{"compound": "potassium gold carbide (KAuC2)", "space_group": "P4/mmm", "method": "LDA", "cell volume per atom [Å³/atom]": 21.3}
{"compound": "cesium gold manganese bromide (Cs2AuMnBr6)", "space_group": "I4/mmm", "system": "neutral Cs_i center, 30-atom simulation cell", "method": "PBEsol", "total magnetic moment per cell [μB]": 13, "largest local magnetic moment (spin contribution) [μB]": 3.962}